Computed values

| crystal | case | method | remark | out-of-plane electric field in the film (negative when opposite to the polarization) [MV/cm] |
|---|---|---|---|---|
| a shorted capacitor of tetragonal (P4mm) BaTiO3 (001) between NiO2-ended LaNiO3(001) electrodes | 17 cation planes thick, ending in BaO, cubic perovskite LaNiO3 strained to fit the film, abrupt single-domain model | RPBE on r2SCAN+rVV10 geometries | not checked against measurements; sensitive to spin; a band edge is near the Fermi level in r2SCAN+rVV10, so carriers may spill into the film | -1.8 |
| capacitor at V = 0 (film: wurtzite AlN (0001), both electrodes: HfN (111) with Hf termination) | tFE = 8 cation layers, HfN (rock salt) strained to the FE, abrupt interfaces, single domain | TASK on r2SCAN+rVV10 geometries | not checked against measurements | 9.9 |
| short-circuited Pt(001)/PbTiO₃(001)/Pt(001) capacitor with a tetragonal P4mm film | 25 cation planes thick, ending in TiO2, fcc Pt strained to fit the film, abrupt single-domain model | TASK on r2SCAN+rVV10 geometries | not checked against measurements | -1.0 |
| a shorted capacitor of tetragonal (P4mm) BaTiO3 (001) between SrO-ended SrRuO3(001) electrodes | 17 cation planes thick, ending in TiO2, cubic perovskite SrRuO3 strained to fit the film, abrupt single-domain model, with Al in place of all the outermost cations at its top interface, polarized toward the top interface, reached by spontaneous reversal from the opposite polarity | TASK on r2SCAN+rVV10 geometries | not checked against measurements; sensitive to spin | 0.1 |
| ferroelectric Pca2_1 ZrO₂(001) film sandwiched between N-terminated MoN(0001) electrodes under short-circuit conditions | single-domain slab with 8 cation planes, MoN in the NiAs structure strained to fit it, atomically abrupt interfaces, polarization measured from the cubic fluorite structure | self-consistent HSE06 on r2SCAN+rVV10 geometries | not checked against measurements; the electrode is strained by up to 7.6%; an electrode reconstructed; a hybrid is unreliable in the metal | 10.2 |
| Ir(111)/wz-GaN(0001)/Ir(111) heterostructure under short-circuit conditions | film thickness 8 cation planes, face-centered cubic iridium strained in-plane to match the film, atomically sharp interfaces, single-domain state | RPBE on r2SCAN+rVV10 geometries | not checked against measurements | 3.0 |
| ferroelectric Pca2_1 ZrO₂(111) film sandwiched between Ru(0001) electrodes under short-circuit conditions | 6 cation layers, hexagonal close-packed Ru strained into lattice match with the film, sharp-interface monodomain model, P relative to Fm-3m fluorite | RPBE on r2SCAN+rVV10 geometries | not checked against measurements | 1.3 |
| ferroelectric Pca2_1 Hf₀.₅Zr₀.₅O₂(001) film sandwiched between Ag(111) electrodes under short-circuit conditions | 8-cation-layer film, cation-ordered, fcc Ag electrodes strained to the film's lattice, monodomain, sharp interfaces, polarization referenced to the cubic fluorite phase | PBEsol on r2SCAN+rVV10 geometries | not checked against measurements | 0.9 |
| wurtzite-structured AlN(0001) thin film with hafnium (0001) top and bottom electrodes shorted together | 8 cation planes thick, hcp Hf strained to fit the film, single domain | TASK on r2SCAN+rVV10 geometries | not checked against measurements; an interface reacted | 2.5 |
| short-circuited SrRuO₃/PbTiO₃/SrRuO₃ (001) capacitor with a tetragonal P4mm film and RuO₂-terminated electrodes | 17 cation planes thick, ending in PbO, cubic perovskite SrRuO3 strained to fit the film, abrupt single-domain model, with Ba in place of all the outermost cations at its top interface, polarized toward the top interface | RPBE on r2SCAN+rVV10 geometries | not checked against measurements; carriers spilled into the film in r2SCAN+rVV10, so barriers and fields reflect a pinned band edge, not the interface | -3.8 |
| ferroelectric Pca2_1 Hf₀.₅Zr₀.₅O₂(111) film sandwiched between Ru(0001) electrodes under short-circuit conditions | 6 cation planes thick, ordered alloy, at -2% biaxial strain, hcp Ru strained to fit the film, abrupt single-domain model, polarization counted from cubic fluorite | TASK on r2SCAN+rVV10 geometries | not checked against measurements | 1.7 |
| short-circuited SrVO₃/KNbO₃/SrVO₃ (001) capacitor with a tetragonal P4mm film and SrO-terminated electrodes | 17 cation layers, NbO₂-terminated, cubic perovskite SrVO₃ strained to match the film, abrupt interfaces, single domain | PBEsol on r2SCAN+rVV10 geometries | not checked against measurements; sensitive to the k-mesh; carriers spilled into the film in r2SCAN+rVV10, so barriers and fields reflect a pinned band edge, not the interface | -0.4 |
| Au(111)/wz-ZnO(0001)/Au(111) heterostructure under short-circuit conditions | film thickness 8 cation planes, face-centered cubic gold strained in-plane to match the film, atomically sharp interfaces, single-domain state | PBEsol in Quantum ESPRESSO on r2SCAN+rVV10 geometries | not checked against measurements; an electrode reconstructed; carriers spilled into the film in r2SCAN+rVV10, so barriers and fields reflect a pinned band edge, not the interface | -2.5 |
| short-circuited Ir(111)/ZrO₂(111)/Ir(111) capacitor with the film in the ferroelectric Pca2_1 phase | 6 cation monolayers, single-domain state, abrupt contacts to face-centred cubic Ir strained onto the film, P defined relative to centrosymmetric cubic fluorite | PBEsol on r2SCAN+rVV10 geometries | not checked against measurements | 1.2 |
| Pt(111)/wz-Al₀.₆₇Sc₀.₃₃N(0001)/Pt(111) heterostructure under short-circuit conditions | 8 cation planes thick, ordered alloy with zigzag chains of the rarer cation, at -2% biaxial strain, fcc Pt strained to fit the film, abrupt single-domain model | r2SCAN+rVV10 | not checked against measurements | 2.3 |
| ferroelectric Pca2_1 Hf₀.₅Zr₀.₅O₂(001) film sandwiched between Ti-terminated TiN(111) electrodes under short-circuit conditions | t = 8 cation layers, ordered alloy, B1 TiN strain-matched to the film, abrupt monodomain model, P = 0 for cubic fluorite, 1/2 excess F per outermost cation at the top interface, P pointing from top to bottom | RPBE on r2SCAN+rVV10 geometries | not checked against measurements | -0.1 |